Calculated properties

Task: estimate the result of a mean-field microkinetic model on r2SCAN+rVV10//rev-vdW-DF2 (worse than guessing on published processes) for the three-step CpNiNO/O$_{2}$/H$_{2}$ thermal ALD process for Ni on a Ni(111) surface (doses: 10 Pa for 2 s then 100 Pa for 10 s then 100 Pa for 10 s, with 5 s purges) (remark: this model missed its lab check; the model has no sink for the precursor's carbon, so any that stays limits growth; no growth of Ni; that may be false, as this functional puts deposition too far uphill).
Answer: net Ni growth per cycle at 100 °C 0.0088 atoms/nm²

Q: What does ωB97M-V/SMD//B3LYP-D4 give for the third intermediate in the aqueous cleavage of the Si-H bond of SiH(NH2)2-H (a cluster model of hydrogen-rich nitride or polysilazane) by water (3 further explicit waters, in pure water, associative path; at this point: adduct)?
A: The Wiberg bond index of the Si–H bond to the leaving group is 0.85, the IAO charge on the central Si atom is 1.27 e, the IAO partial charge of the leaving hydrogen atom is -0.23 e and the WBI of the newly formed Si–O bond is 0.89.

Task: estimate the HSE06 result for O interstitial in the interfacial region of amorphous Al$_{2}$O$_{3}$ on the ($\bar{2}$01) surface of β-Ga$_{2}$O$_{3}$ (3.1 Å deep in the a-Al$_{2}$O$_{3}$ layer measured from interface 1, with bonds to 2 Al and 1 O when charged +2, and to 3 Al when charged -2) (remark: one site in one model).
Answer: total spin magnetic moment (q = 0) 0.00 μ_B, shortest bond distance from the O atom, to a neighboring O, charge state 0 1.452 Å and IAO partial charge on O (charge state 0) -0.46 e

Q: What does r2SCAN give for an ordered alloy with B on 1 of 8 Ga sites in GaAs [F-43m] (neutral Ga7BAs8 cell of symmetry F-43m, in tension along [111], other stresses relaxed) (remark: the structure may change to another form before the highest stress)?
A: The true axial stress σ$_{t}$ under 22.5% tensile strain is 10.3 GPa.

Task: estimate the HSE06 result for a P$_{\mathrm{Ga}}$ center in luzonite Ga$_{0.75}$Al$_{0.25}$As (chemically ordered alloy).
Answer: q$_{max}$ (stable charge states) 2 e

Q: What does HSE06 give for the Mg$_{\mathrm{B}}$–Mg$_{\mathrm{B}}$ pair in boron nitride [No. 216] (charge 0, spin 1, about C2v symmetry, nucleus: N with 4 B at 1.53 to 1.58 Å, 4.83 Å from the atom with the most spin, mean of 2 alike) (remark: probably depends on the cell's size)?
A: The a$_{iso}$(¹⁴N) is 2.10 MHz, the ¹⁴N dipolar HFCC A$_{dip}$ (A∥ = A$_{iso}$ + 2A_dip) is 1.91 MHz, the ¹⁴N nuclear quadrupole coupling constant is 0.27 MHz, the EFG asymmetry parameter η is 0.37, the Voronoi spin population of the atom is 0.061 electrons and the spin-up minus spin-down s occupation in the atom's PAW sphere is 0.003 electrons.

Task: estimate the DD-PBE0 on HSE06 geometries result for Sc on Hf's site next to Ta on Hf's site in HfO2 [Pca21] (charge +1, spin 1/2, about C1 symmetry, nucleus: Hf with 7 O at 2.01 to 2.24 Å, 2.24 Å from the atom with the most spin) (remark: the electron may be partly the host's own; the isotropic part lacks core polarization).
Answer: A$_{iso}$(¹⁷⁷Hf) -15.0 MHz and ¹⁷⁷Hf anisotropic hyperfine parameter b (A∥ = a + 2b) -0.67 MHz

Q: What does RPBE ΔSCF on r2SCAN+rVV10 geometries give for a C atom (bonded to 2 H and C, and to 2 W of the surface) of intact adsorbed C2H4 on bare W(110) surface (adsorbed at a surface density of 0.88 × 10¹⁴ per cm²) (remark: not checked against measurements)?
A: The work-function-corrected C 1s BE shift (adsorbate-free surface Φ added) relative to C bonded to 2 H and C in gas-phase C$_{2}$H$_{4}$ is -1.96 eV.

Task: estimate the rev-vdW-DF2//r2SCAN+rVV10 result for B$_{2}$H$_{6}$ on clean Cu$_{2}$O(111) (coverage 0.81 per nm², reacted: 1 of its B on 1 Cu, 1 of its B on 1 O, 2 of its H on 1 Cu, rearranged, and in the adsorbate 1 B-H bond opened) (remark: not checked against measurements; other products may be lower).
Answer: reactive adsorption energy from the gas (negative if exothermic) -1.24 eV

Task: estimate the PBE0-D3(BJ)//ωB97X-D3(BJ) result for the gas-phase protolysis BBr(OCH3)2 + CH3OH → B(OCH3)3 + HBr (remark: the same calculation in ωB97M-V missed its lab check on activation energies).
Answer: singlet TS enthalpy relative to isolated reactants (T = 298 K) 1.4 kJ mol⁻¹

Q: What does harmonic transition-state theory on rev-vdW-DF2 give for the reaction H2* → 2 H* on Al-terminated θ-CuAl2(001) precovered with 4.8 N(CH3)2 per nm² (1.46 nm² surface supercell) (remark: this method missed its lab check on clean surfaces' barriers; the surface itself rearranges; the search may have missed a lower arrangement of the layer)?
A: The 200 °C forward rate constant, log10(k/s⁻¹) is 1.4, the 300 °C forward rate constant, log10(k/s⁻¹) is 2.8, the 400 °C forward rate constant, log10(k/s⁻¹) is 3.9, the log10 k$_{b}$ (s⁻¹ per site, unit coverages) at 300 °C is 5.8 and the log10 of the unblocked reaction probability per gas-surface encounter at 300 °C (no blocking by the layer) is -9.1.

Task: estimate the rev-vdW-DF2 result for the reaction Ti(C6H6)2* → Ti(cyclo[CCHCHCHCHCH])(C6H6)* + H* on Si-terminated C54-TiSi2(111) precovered with 13.2 H per nm² (1.82 nm² surface supercell) (remark: this method missed its lab check on clean surfaces' barriers; the surface itself rearranges; the layer rearranges into a lower form than its reference; the layer has a lower arrangement that the search missed; counts from the reactant's rearranged layer; the search may have missed a lower arrangement of the layer; may include a further rebuilding of the surface).
Answer: intrinsic activation energy of the surface step, from the adsorbed reactant 0.93 eV

Q: What does harmonic transition-state theory on RPBE//rev-vdW-DF2 give for the reaction Ru(CO)4* → Ru(CO)3* + CO* on Ru/Si-terminated CsCl-type RuSi(110) precovered with 6.2 CH3 per nm² (0.97 nm² surface supercell) (remark: the surface itself rearranges; the layer rearranges into a higher form than its reference, and a lower one may exist; no saddle, as the path falls straight to the products; may be too fast, as any rise to the separated fragments isn't counted)?
A: The log10 of the unblocked reaction probability per gas-surface encounter at 300 °C (no blocking by the layer) is -7.0.

Q: What does r2SCAN on r2SCAN+rVV10 geometries give for a surface Ta atom (bonded to 5 N, and to C of the adsorbate; 0.6 Å below the adsorbate-free surface's top heavy atom; one of 2 alike) beside reacted CF2 (split into C (on N and Ta) and 2 × F (on Ta)) on clean, distorted cubic TaN(100) surface (adsorbed at a surface density of 0.65 × 10¹⁴ per cm²) (remark: the thin slab distorts; the surface is metastable, as it has a lower form; other products may be lower)?
A: The ground-state partial charge on Ta from Bader analysis is 1.89 e and the Bader charge on Ta in the core-hole state, including the charge of the hole is 1.39 e.

Q: What does PBEsol on HSE06 geometries give for the Ga$_{\mathrm{Al}}$–Zr$_{\mathrm{Al}}$ pair in wurtzite aluminum nitride [No. 186] (charge 0, spin 1/2, about Cs symmetry, nucleus: Ga with 4 N at 1.92 to 1.96 Å, part of the defect, 3.32 Å from the atom with the most spin) (remark: the isotropic part lacks core polarization)?
A: The ⁶⁹Ga isotropic hyperfine coupling is 138 MHz and the ⁶⁹Ga anisotropic hyperfine parameter b (A∥ = a + 2b) is 4.32 MHz.

Task: estimate the PBE0-D3(BJ)//ωB97X-D3(BJ) result for the vapor-phase conversion of SnCl$_{2}$ and GeH$_{4}$ into SnHCl and GeH$_{3}$Cl by exchange of ligands (remark: not checked against measurements; the saddle lies below the separated products).
Answer: singlet TS enthalpy relative to isolated reactants (T = 298 K) 82.4 kJ mol⁻¹

Task: estimate the HSE06-D3(BJ)//r2SCAN+rVV10 result for the reaction Si2H6(g) → Si2H5* + H* (dissociative adsorption) at two top atoms that face each other across a trough (bare Si and bare Si) on Si(110) with H termination away from the reaction site (surface cell area 1.25 nm²) (remark: r2SCAN+rVV10 missed its lab check on barriers; a barrierless path may exist).
Answer: activation energy from the adsorbed state 0.10 eV, transition-state energy relative to the separated reactants -0.32 eV, reverse activation barrier E$_{a}$(rev) 2.35 eV and energetic span δE, max(E$_{j}$ − E$_{i}$) with state j after state i 0.10 eV

Task: estimate the r2SCAN+rVV10 result for one Ne atom in amorphous MgSiO3 (at one cell's lowest site, centred 2.33 Å from the nearest atom of the undisturbed glass, closest contact Ne to O 2.54 Å, at rest) (remark: a learned potential made the glass).
Answer: ω$_{harm}$ of the guest (highest mode, fixed host) 220 cm⁻¹, 2nd highest harmonic frequency from the guest-only partial Hessian 100 cm⁻¹ and 3rd highest harmonic normal-mode frequency of the gas species with the glass network fixed 80 cm⁻¹

Q: What does harmonic transition-state theory on RPBE//rev-vdW-DF2 give for the fragmentation SiH$_{3}$SiH$_{2}$SiH$_{2}$(a) → SiH$_{3}$SiH$_{2}$(a) + SiH$_{2}$(a) on (210)-oriented HfSi with silicon termination (axis convention b < c < a) (remark: an adsorbate has partly split; the saddle has no imaginary mode on a rigid slab)?
A: The 200 °C forward rate constant, log10(k/s⁻¹) is 10.1, the 300 °C forward rate constant, log10(k/s⁻¹) is 10.6, the 400 °C forward rate constant, log10(k/s⁻¹) is 11.0 and the log10 k$_{b}$ (s⁻¹ per site, unit coverages) at 300 °C is 8.1.

Q: What does HSE06 give for the O$_{\mathrm{P}}$–V$_{\mathrm{In}}$ pair in cubic indium phosphide [No. 216] (charge -1, spin 1/2, about Cs symmetry, nucleus: P with 4 In at 2.56 to 2.58 Å, 4.06 Å from the atom with the most spin, mean of 2 alike) (remark: the isotropic part lacks core polarization)?
A: The isotropic ³¹P hyperfine coupling constant is 32.3 MHz and the ³¹P anisotropic hyperfine coupling constant b (A∥ = a + 2b) is 15.3 MHz.

Q: What does PBEsol give for a Ga$_{\mathrm{Ta}}$ center in bcc tantalum (remark: this method missed its lab check)?
A: The defect relaxation volume is -2.5 Å^3, the formation energy sensitivity to equibiaxial tensile strain in the (110) plane, ∂E$_{form}$/∂ε is 31 meV/% and the strain derivative of the defect formation energy under uniaxial tension along [100] is 8 meV/%.

Q: What does r2SCAN+rVV10 on rescaled rev-vdW-DF2 geometries give for subsurface interstitial Cl under the Si/Ti-terminated Ti5Si3(0001) surface (2.1 Cl atoms/nm², most stable site up to 2.15 Å deep) (remark: the same calculation in rev-vdW-DF2 missed its lab check on pure metals; the slab may have a lower magnetic state; run without spin, though it may be magnetic)?
A: The absorption energy E$_{abs}$ of Cl referenced to HCl(g) − 1/2 H$_{2}$(g) (negative when exothermic) is -0.62 eV and the relative energy vs. surface Cl is 2.31 eV.

Q: What does r2SCAN molecular dynamics give for the recoil ejection of H2O from the surface of OH-bearing amorphous Al$_{2}$O$_{3}$, rearranged (1.11 nm² cell, 0 K, one simulation of a 1.923 eV kick along the outward normal to the whole H$_{2}$O unit, which is anchored by 1 O-Al bond and whose O sits 1.98 Å below the top atom) (remark: may be off, as the trajectory didn't conserve energy well; a learned potential made the glass)?
A: The atomic-sphere magnetic moment of the H$_{2}$O group at t = 206.8 fs is 0.00 μ_B.

Task: estimate the LAK on r2SCAN geometries result for an O atom (bonded to 3 Ga; 3.01 Å from the defect) at an O vacancy holding one H (charge +1; as H on metal; the missing O was bonded to 3 In and 1 Ga; nearest metals Ga at 1.9 Å, In at 2.3 Å, In at 2.6 Å, In at 2.7 Å and Ga at 3.6 Å) in amorphous In-Ga oxide (In:Ga = 1:1) (remark: such values missed their lab check; a learned potential made the glass).
Answer: ¹⁷O quadrupole coupling constant (C_Q) 6.64 MHz

Q: What does PBEsol on r2SCAN geometries give for vacancy-assisted Nb migration in Al3 Ru2 [No. 139] (replacing aluminum, with an aluminum-site vacancy as its partner) (remark: the same calculation in r2SCAN missed its lab check; a lower, disordered structure isn't counted; an upper bound)?
A: The diffusion activation energy at constant vacancy concentration is 1.11 eV.

Task: estimate the r2SCAN ΔSCF on r2SCAN+rVV10 geometries result for a C atom (in C3H7Si; bonded to 2 H and Si, and to 3 Ti of the surface; one of 2 alike) of reacted SiMe3Cl (split into C3H7Si (on Ti), 2 × H (on Ti) and Cl (on Ti)) on bare Ti(0001) surface (adsorbed at a surface density of 0.84 × 10¹⁴ per cm²) (remark: not checked against measurements; other products may be lower).
Answer: vacuum-referenced C 1s binding-energy shift (work function of the adsorbate-free surface added) vs. C bonded to 3 H and Si in gas-phase trimethylsilyl chloride -2.05 eV, initial-state part of the C 1s shift (relative to C bonded to 3 H and Si in gaseous SiMe3Cl, after adding the adsorbate-free surface's work function) 1.60 eV and final-state (screening) part of the C 1s shift (relative to C bonded to 3 H and Si in gaseous SiMe3Cl, after adding the adsorbate-free surface's work function) -3.65 eV

Q: What does r2SCAN give for C_O + F near the interface of amorphous Al$_{2}$O$_{3}$ on amorphous InGaZnO$_{4}$ (in the amorphous InGaZnO$_{4}$, 1.2 Å away from interface 1) (remark: one site in one model; one charge is only metastable; the glass itself may hold the carrier; a nearby site is lower; a lower state of another sort isn't counted; includes a wider rearrangement of the stack; its depth differs with its charge; the same calculation in HSE06 missed its lab check)?
A: The Fermi level above the amorphous InGaZnO$_{4}$ VBM at which charge states +3 and -1 have equal formation energy is 2.23 eV.

Q: What does HSE06-D3(BJ)//r2SCAN+rVV10 with a ωB97M-V cluster correction give for the reaction O-SiH2(NHtBu)* + MeOH → O-SiH2(OMe)* + tBuNH2 (co-reactant's ligand exchange; following O-H* + SiH2(NHtBu)2 → O-SiH2(NHtBu)* + tBuNH2; the grafted Si is bonded to one O of the surface) on SiO$_{2}$(101) (α-cristobalite, 4.9 single silanols/nm²) (1.63 nm² surface cell) (remark: not checked against measurements)?
A: The reactant adsorption energy (negative if bound) is -0.82 eV and the E$_{rxn}$ (non-interacting reactants to non-interacting products) is -0.13 eV.

Task: estimate the r2SCAN result for a Zn atom (neighbours O at 1.88 and 1.93 Å; H at 1.74 Å; nearest metal Ga at 2.55 Å; 1.55 Å from the defect) at an O vacancy holding one H (charge 0; as H on metal; the missing O was bonded to 2 Ga and 1 Zn; nearest metals Zn at 1.6 Å, Ga at 1.9 Å, Ga at 2.1 Å, Zn at 3.1 Å and Zn at 3.5 Å) in amorphous Ga-Zn oxide (Ga:Zn = 1:2) (remark: not checked against measurements; a learned potential made the glass; the isotropic part lacks core polarization; this form is never the stable one in HSE06).
Answer: a$_{iso}$(⁶⁷Zn) 49.2 MHz, principal value of A(⁶⁷Zn) with the smallest magnitude 36.1 MHz, intermediate-magnitude principal value of the ⁶⁷Zn hyperfine tensor 37.3 MHz and principal value of A(⁶⁷Zn) with the largest magnitude 74.3 MHz

Q: What does RPBE ΔSCF on r2SCAN+rVV10 geometries give for an O atom (in C11H10Co2O5; bonded to C; O-C 1.16 Å; one of 4 alike) of the adsorbed product of the step CCTBA → CO* + C11H10Co2O5* (CCTBA dissociates at its Co-C bond) on bare Cu(111) surface (adsorbed at a surface density of 1.14 × 10¹⁴ per cm²) (remark: not checked against measurements; the product may have lower forms)?
A: The ΔE$_{B}$(O 1s) + Φ(adsorbate-free surface), relative to gaseous Co2(CO)6(HC≡CtBu), O bonded to C is -2.87 eV.

Task: estimate the PBEsol + non-self-consistent spin-orbit coupling on rescaled r2SCAN geometries result for a self-supporting film (orientation (112), thickness 1.88 nm) of Al3 Hf1 [No. 139] (D0₂₂ structure, 8 atomic layers, 300 K, current along [11$\bar{1}$]) (remark: not checked against measurements).
Answer: ballistic conductance per width G/W at -0.2 eV relative to the Fermi level 8.72 G₀/nm, ballistic conductance per width G/W at -0.1 eV relative to the Fermi level 7.97 G₀/nm, ballistic conductance per width G/W at +0.1 eV relative to the Fermi level 8.38 G₀/nm and ballistic conductance per width G/W at +0.2 eV relative to the Fermi level 7.70 G₀/nm

Task: estimate the LAK on r2SCAN geometries result for GaSb:Se (F-43m, N_Se = 5.5×10²⁰ cm⁻³, 3.12% of Sb sites) (periodically arranged neutral impurities, cell dimensions from r2SCAN+rVV10 for the undoped crystal, no spin-orbit interaction) (remark: not checked against measurements; the Fermi level is uncertain; the sampled k-points may miss some valleys).
Answer: E$_{F}$ − E$_{CBM}$ 0.402 eV